Computed values

NaNdSe2 (space group R-3m), (11-20) surface, 4.2 Å film / SevenNet-l3i5 (machine-learned potential) / surface energy: 0.51 J m⁻²